DFT results

- ScAuGe (P-62m): r²SCAN worst-axis resistivity scaling figure of merit ρ_0 × λ 158 ×10⁻¹⁶ Ω m²
- MoRh5 (Cmmm): r²SCAN worst-axis resistivity scaling figure of merit ρ_0 × λ 11.1 ×10⁻¹⁶ Ω m²